{"compound": "substrate-free ZrO₂ film 5 cation layers thick, cut parallel to the (211) plane of the antipolar Pbca crystal", "system": "indexed on a 10.1 × 5.3 × 5.1 Å cell, in-plane lattice relaxed, with areas as cut, bare", "method": "r2SCAN+rVV10", "remark": "the same calculation in HSE06 missed its lab check; the k-mesh can miss a band edge", "IE from the bulk valence band edge (two-face mean) [eV]": 7.43}
{"compound": "a free-standing (111) film of 3 cation layers cut from polar orthorhombic (Pca21) HfO2", "system": "polar axis c, in-plane lattice relaxed, with areas as cut, bare", "method": "HSE06 on r2SCAN+rVV10 geometries", "remark": "this method missed its lab check; the k-mesh can miss a band edge", "ionization energy from the bulk VBM at the positive polar surface [eV]": 7.35, "E_vac − E_VBM(bulk) at the negative polar surface [eV]": 8.82}
{"compound": "freestanding (001)-oriented Hf₀.₅Zr₀.₅O₂ thin film 6 cation layers thick, cut from the ferroelectric orthorhombic Pca2_1 phase", "system": "polar axis c, Hf and Zr in alternate planes, with 1 × (F⁻ added on the positive face and O replaced by F on the negative face) per 26 Å² cell", "method": "r2SCAN+rVV10", "remark": "the same calculation in HSE06 missed its lab check; the k-mesh can miss a band edge", "ionization energy from the bulk VBM at the positive polar surface [eV]": 6.77, "E_vac − E_VBM(bulk) at the negative polar surface [eV]": 7.70}